r2SCAN meta-GGA run on double perovskite Sr2CrSbO6 (#12) finished: lowest ω_opt(Γ) (< 0 if imaginary) = 53.78 cm^-1
PET-OMat-S+D3(BJ) (machine-learned potential) run on ScSb3Se6 (#160) finished: second-order elastic constant C44 = 17.98 GPa, VRH Poisson's ratio = 0.282
DFT (PBEsol) run on LaNiGe3 (#107) (remark: without LO-TO splitting) finished: highest phonon wavenumber at q = 0 (without LO–TO splitting) = 257 cm^-1
B1WC run on SiGe (#166), +0.75% (0001) biaxial strain finished: calculated minimum direct energy gap = 1.180 eV
PBEsol+U run on Zn2GaPN4 (#82) finished: volume = 10 A^3/atom
MACE-MPA-0+D3(BJ) (machine-learned potential) run on CdHg2S3 (#36) finished: shear modulus (VRH average) = 12.01 GPa, Young's modulus (Voigt–Reuss–Hill average) = 33.59 GPa, VRH Poisson's ratio = 0.398, polycrystalline longitudinal sound velocity = 3.292 km/s, transverse elastic wave velocity in the polycrystal = 1.356 km/s, θ_D^el = 154.6 K
r2SCAN meta-GGA run on FrKI2 (R-3m), -1.5% biaxial strain in the (0001) plane (remark: without LO-TO splitting) finished: highest phonon wavenumber at q = 0 (without LO–TO splitting) = 108 cm^-1
r2SCAN meta-GGA run on Ag7Al (Fm-3m) finished: formation energy from the elements = 0.0 eV per atom
DFT-LDA run on Sr3Sc2O5Te (#123) finished: formation energy from the elements = -3.3 eV per atom
LDA+SOC run on LuAg2In (#225), at the lattice parameters of ScAg2In finished: DOS near E_F (about ±0.2 eV) = 0.335 states/eV per atom, Fermi velocity averaged over the Fermi surface = 7.635 10⁵ m/s
TASK run on strontium diphosphate (#12) (remark: doubtful) finished: hole effective mass (harmonic mean over directions) = 3.108 mₑ
HSE06 hybrid DFT run on CsLiTeCl6 (P312), at 2 GPa finished: calculated minimum direct energy gap = 3.858 eV